Compound & Case & Functional & Remark & lg of the substrate-to-substrate uptake rate ratio, W(110) divided by Si₃N₄, T = 150 °C \\
\hline
bare W(110) versus amorphous Si₃N₄ with 4.3 NH₂ and 4.3 NH per nm² & initial uptake of tetrakis(ethylmethylamido)hafnium after the inhibitor trimethoxy(propyl)silane (100 Pa; a full layer wherever it stays), precursor at 10 Pa & transition-state theory on optB88-vdW//r2SCAN+rVV10 (no better than guessing on published processes) & r2SCAN+rVV10 missed its lab check on sticking probabilities; first steps on ideal surfaces, not a film's selectivity; one patch of a glass that a learned potential made; the slab has a lower form; this approach missed its lab check on selectivity & -13.0 \\